DFT results

Compound  Space group  Case  Method  Work function Φ [eV]
Co3PtNi2  C2/m  (110) slab, film thickness 9.7 Å  r²SCAN  4.51
TiCo4Ge6  I-42m  (001) slab, film thickness 12.7 Å  GGA-PBEsol  4.96